| Formula | Theory | one-dimensional rms displacement of Mo atoms at 0 K [Å] | one-dimensional rms displacement of Rh atoms at 0 K [Å] |
|---|---|---|---|
| B19 MoRh | r²SCAN | 0.033 | 0.031 |